Calculated properties

macedonite (PbTiO3), Si_Pb
functional: HSE06
Si–O nearest-neighbour bond length for charge +2: 1.68 angstrom
off-center distance of the Si dopant, charge state +2: 1.48 angstrom
Si–O nearest-neighbour bond length for charge +1: 1.77 angstrom
off-center distance of the Si dopant, charge state +1: 0.99 angstrom
Si–O nearest-neighbour bond length for charge 0: 1.93 angstrom
off-center distance of the Si dopant, charge state 0: 0.67 angstrom

NiAl(110) slab with one Br atom substituted at the Ni site 2.1 Å below its Al/Ni-terminated surface
functional: RPBE on rescaled rev-vdW-DF2 geometries
remark: the same calculation in rev-vdW-DF2 missed its lab check on pure metals; metastable, as a structure with a displaced host atom lies over 1 eV lower
formation energy of substitutional Br on the Ni site, with μ_Br from gas-phase HBr − ½ H2 and μ_Ni from ferromagnetic bulk Ni: 4.54 eV
ΔE_seg (this site minus the equivalent site at 4.2 Å depth): -0.73 eV

pristine ruthenium (0001) substrate, C atom (bonded to 2 H, N and C; C-N 1.45 Å, C-C 1.53 Å) of intact adsorbed Hf(NEtMe)4, coverage 0.63 per nm²
functional: r²SCAN ΔSCF on r²SCAN+rVV10 geometries
remark: not checked against measurements; the hole is probably overscreened in this small cell; a charge-transfer final state, so the main line may lie higher
core-level C 1s binding-energy shift (relative to C bonded to 2 H, N and C in gaseous Hf(NEtMe)4, after adding the adsorbate-free surface's work function): 0.34 eV
final-state (screening) part of the C 1s shift (relative to C bonded to 2 H, N and C in gaseous Hf(NEtMe)4, after adding the adsorbate-free surface's work function): -1.38 eV

(benzene)(1,3-cyclohexadiene)ruthenium adsorbed on Co(0001), with a full layer of H in fcc hollows, coverage 1.19 per nm², intact
functional: vdW-DF2
remark: not checked against measurements
E_slab+ads − E_slab − E_ads,free: -0.62 eV

pristine rhodium (111) substrate, N atom (in C6H18HfN3; bonded to 2 C and Hf) of the adsorbed product of the step Hf(NMe2)4 → Hf(NMe2)3* + NMe2*, coverage 1.01 per nm²
functional: r²SCAN ΔSCF on r²SCAN+rVV10 geometries
remark: not checked against measurements; the product may have lower forms
initial-state N 1s binding-energy shift vs. N bound to 2 C and Hf in gas-phase TDMAH, after adding the adsorbate-free substrate's work function: 1.80 eV

SiH3(a) → SiH2(a) + H(a) on the Si-terminated (10-12) face of TaSi2
functional: rev-vdW-DF2
remark: not checked against measurements
reaction energy E_rxn, non-interacting separate adsorbates: -0.32 eV

HfZrO4 in P21, La on Zr's site, an ordered alloy
functional: DD-RSH-CAM
remark: this method missed its lab check on levels
zero-phonon line energy E_ZPL for capture of an electron by the defect with charge 0: 5.29 eV
reorganisation energy λ for electron capture by a centre of charge 0: 1.61 eV
average vibrational quantum for electron capture by a centre of charge 0: 73 meV
lower limit on the Huang–Rhys factor for electron capture by a center of charge 0: 22.2
configuration-coordinate crossing-point barrier for electron capture by the 0 charge state: 2.11 eV
peak emission energy E_em for electron capture at charge 0 (if radiative): 3.68 eV

amorphous mixed oxide of indium, gallium and zinc in the atomic proportions 3:1:1, O atom (bonded to 3 In and 1 Zn at 1.93 to 2.37 Å), defect-free, quenched sample 2
functional: r²SCAN with semicore states
remark: such values missed their lab check; a learned potential made the glass
¹⁷O QCC (C_Q): 1.81 MHz

ZnInGaO4 in R3m, Li_Ga, ordered model, charge -2, no free-carrier scattering, 1e20 defects/cm³, averaged over directions
functional: r²SCAN + T-matrix and Boltzmann transport
remark: this method missed its lab check on dopants that give free carriers; the defect's scattering is probably a little low; the real, disordered material conducts heat much less well
lattice thermal conductivity κ_L at 200 K: 34.0 W/m-K
lattice thermal conductivity κ_L at 400 K: 15.3 W/m-K
lattice thermal conductivity κ_L at 600 K: 9.97 W/m-K

(111)-stacked superlattice of perovskite-structured SrTiO3 and BaZrO3, 3 and 1 cation planes in turn, stress-free, space group R3
functional: r²SCAN+rVV10
remark: not checked against measurements
effective number of neighbours coordinating barium: 11.8
largest barium shift from the ideal position: 0.02 angstrom
average Ti–ligand bond length: 1.963 angstrom
min. Ti bond length: 1.928 angstrom
effective number of neighbours coordinating titanium: 6
largest titanium shift from the ideal position: 0.09 angstrom

beta-Ga2O3 in C2/m, N_O, threefold (two tetrahedral Ga neighbors) O site, charge -1, no free-carrier scattering, 1e20 defects/cm³
functional: HSE06 (partly with r²SCAN force constants) + T-matrix and Boltzmann transport
remark: the same calculation in r2SCAN missed its lab check on dopants that give free carriers; the defect's scattering is probably a little low
average inverse relaxation time for phonon-defect scattering at 1.5 THz: 0.25 ns⁻¹
average inverse relaxation time for phonon-defect scattering at 2 THz: 1.4 ns⁻¹
average inverse relaxation time for phonon-defect scattering at 3 THz: 4.5 ns⁻¹
average inverse relaxation time for phonon-defect scattering at 4 THz: 22 ns⁻¹
average inverse relaxation time for phonon-defect scattering at 6 THz: 36 ns⁻¹

α-cristobalite SiO2(101) with 4.9 NH2 per nm², band of the antisymmetric Si-C stretch of CH3 bonded to Si (mixed with the rock of CH3 bonded to Si; symmetric Si-N stretch of NH bonded to two Si; the higher in wavenumber of 2 such; one mode per cell) at the reacting site after the step N-H* + SiMe3(NMe2) → N-SiMe3* + HNMe2, 1.6 nm² cell
functional: r²SCAN+rVV10
remark: such values missed their lab check in r2SCAN+rVV10; one of several forms of this termination; the product may have lower forms
vibrational frequency in the harmonic approximation: 723 cm⁻¹

C2H2(ads) on TiSi(210) (Si-term., b < c < a)
functional: rev-vdW-DF2
ZPE change on adsorption: 0.09 eV
Bader charge on the adsorbate (net): -1.82 e
ΔWF on adsorption, 0.97 nm² per adsorbate: -0.34 eV
highest harmonic wavenumber of the adsorbate: 3013 cm⁻¹

gaseous VH3, name: vanadium trihydride
functional: ωB97M-V//ωB97X-D3(BJ)
energy change of the anion on relaxation from the neutral geometry: -0.34 eV

hydrogen-passivated silicon (111) surface outside the reaction site, reaction CH3* + H* → CH4(g) (recombinative desorption) at two neighbouring top atoms (Ge-CH3 and Ge-H), 1.15 nm² cell
functional: r²SCAN+rVV10
ZPE correction to E_a: -0.11 eV

a free-standing (0001) film of 8 cation layers cut from α (corundum, R-3c) Al2O3, indexed on a 4.8 × 4.8 × 13.0 Å cell, in-plane lattice relaxed, with areas as cut, bare
functional: r²SCAN+rVV10
remark: not checked against measurements
effective CN in cation plane 1, numbered from the surface inward and averaged over both faces: 4.3
effective CN in cation plane 2, numbered from the surface inward and averaged over both faces: 5.9
effective CN in cation plane 3, numbered from the surface inward and averaged over both faces: 5.8
effective CN in cation plane 4, numbered from the surface inward and averaged over both faces: 5.8

Cu in Fm-3m, O diffusing interstitially, at the highest saddle for diffusion in three dimensions, O next to 4 Cu
functional: r²SCAN
d_min(O-Cu): 1.85 angstrom
O offset from the nearest ideal Cu position: 1.46 angstrom
O hop length: 1.54 angstrom

gaseous CH2OH⁺, singlet, cation of: hydroxymethyl radical
functional: ωB97X-D3(BJ)
zero point energy (ZPE): 1.112 eV
lowest vibrational frequency in the harmonic approximation: 1024 cm⁻¹
maximum harmonic wavenumber ν̃_max: 3622 cm⁻¹

aqueous conversion of [CuF(OH)(H2O)3] (square pyramidal, doublet) to [CuF(OH)(H2O)2] (square planar, doublet), balanced by liquid water
functional: r²SCAN-D4/SMD//B3LYP-D4 with no outer waters
remark: not checked against measurements
standard Gibbs energy change at 25 °C: 0.2 kJ/mol

oxidative addition Ir(CH2CHCH2)(CO)3(g) + HCl(g) → IrH(CH2CHCH2)Cl(CO)3(g)
functional: ωB97X-D3(BJ)
remark: the path may end in a higher isomer of the product
Ir Hirshfeld charge (product): 0.12 e

wurtzite AlN with Ca on 8.33% of the cation sites and Hf on 8.33% of the cation sites, (0001) film at -1% biaxial strain, one quasi-random Al40Ca4Hf4N48 cell, single domain
functional: LDA
remark: not checked against measurements
stress-form piezoelectric constant (e33): 1.65 C m⁻²
stress-form piezoelectric constant (e31): -0.74 C m⁻²
stress-form piezoelectric constant (e15): -0.46 C m⁻²
piezoelectric stress constant e31,f of a clamped thin film: -1.43 C m⁻²

CH3CC(a) → CH2CC(a) + H(a) on the Al-terminated (110) face of Al3Ta
functional: rev-vdW-DF2
remark: not checked against measurements
reaction energy E_rxn, non-interacting separate adsorbates: 0.55 eV

diamond cubic Si, Rh_i, charge 0, spin 1/2, about C2v symmetry, nucleus: Si with 4 Si at 2.34 to 2.36 Å, 4.84 Å from the atom with the most spin, mean of 2 alike
functional: DD-PBE0 on HSE06 geometries
remark: sensitive to the k-mesh
Voronoi spin population of the atom: 0.000 electrons

clean (110) surface of molybdenum, reaction Ru(tmm)(CO)3 → Ru(tmm)(CO)3* (between the inhibitors; Ru(tmm)(CO)3 = tricarbonyl(trimethylenemethane)ruthenium) at a full inhibitor layer of (dimethylamino)trimethylsilane (bound by SiMe3(NMe2) → SiC5H14N* + ½ H2; 2.0 per nm²), 1.54 nm² cell, gas at 10 Pa
functional: transition-state theory on r²SCAN+rVV10
remark: not checked against measurements; from a constrained structure, not a true saddle; its electronic state is in doubt; the inhibitors move aside, over an unknown barrier; the top may be a constrained point on the way into the layer; with estimated vibrations
E_a(from adsorbed state, 250 °C) in the Arrhenius rate law: 0.38 eV
log10 of the pre-exponential factor for the reaction from the adsorbed state in s⁻¹ at 250 °C: 11.6
log10 of the forward rate constant from the adsorbed state (s⁻¹) at 250 °C: 7.9

rhombohedral LiNbO3 in R3c, F_O
functional: r²SCAN
Bader charge of the F atom in charge state +1: -0.81 e

the reaction CHCHCCHC* → CHCCHC* + CH* on Ni(111)
functional: rev-vdW-DF2
remark: not checked against measurements
reaction energy E_rxn, non-interacting separate adsorbates: 0.18 eV

GaAs(110), with one OH on each top Ga and one H on each top As, etch step *Ga + *AsH2 + HF(g) → *Ga-F + AsH3(g) (HF turning AsH2 into AsH3; once the site has reacted with 1 HF), 1.35 nm² cell
functional: HSE06-D3(BJ)//r²SCAN+rVV10
remark: not checked against measurements; a surface atom is also pulled from its site; the surface is metastable, as it has a lower form
net reaction energy including product desorption, relative to the separated reactants: 0.09 eV
reaction energy with products still adsorbed, relative to the separated reactants: 0.34 eV

otherwise clean In0.5Ga0.5P(110), reaction CH3* + H* → CH4(g) (recombinative desorption) at two bonded surface atoms (Ga-CH3 and P-H), 1.36 nm² cell
functional: r²SCAN+rVV10
remark: not checked against measurements; one random arrangement of the alloy
reaction energy to the separated products: 0.09 eV
reaction energy to the adsorbed products, before desorption: -0.09 eV
desorption energy of the gas-phase product: 0.18 eV

TiN(111), with a full layer of O in the places of the next N, and H on one O in three, surface Ti atom (bonded to 6 N; 3.6 Å below the surface's top heavy atom; one of 12 alike)
functional: PBEsol ΔSCF on r²SCAN+rVV10 geometries
remark: its lab check passed, but had no case like this; an idealized termination
ΔBE(Ti 2p3/2) vs. the substrate peak: -0.10 eV

cleavage of the Si–O bond by HF in water for the Si(OSiH3)3-OH cluster model of SiO2, 3 further explicit waters, etchant at 1 mol/L, associative path
functional: ωB97M-V/SMD//B3LYP-D4
remark: this method missed its lab check
ΔE‡_elec(gas) contribution to ΔG‡ (25 °C): -0.4 kJ/mol
ΔΔG‡_solv (continuum model, 25 °C): -9.6 kJ/mol
zero-point energy contribution to the Gibbs free energy of activation at 25 °C: 9.8 kJ/mol
thermal enthalpy component of the free energy barrier at 25 °C: -3.9 kJ/mol
entropic component of the activation free energy (−TΔS, 25 °C): 63.3 kJ/mol

dissociative electron ionisation of isolated ZnCl(OH) (products: ZnCl, OH⁺, 2 e⁻)
functional: CCSD(T)//ωB97X-D3(BJ)
remark: not checked against measurements
thermochemical threshold E_th(0 K): 17.21 eV

amorphous mixed oxide of indium, gallium and zinc in the atomic proportions 1:3:6, O atom (bonded to 1 In, 1 Ga and 1 Zn; 3.39 Å from the defect) at interstitial H (charge -1; as H on metal; nearest metals Ga at 1.7 Å, Zn at 1.8 Å, Ga at 2.2 Å, Ga at 2.6 Å and In at 3.5 Å)
functional: r²SCAN
remark: such values missed their lab check; a learned potential made the glass; usually not the lowest form at this charge
¹⁷O QCC (C_Q): 4.49 MHz
asymmetry parameter η of the electric field gradient tensor: 0.33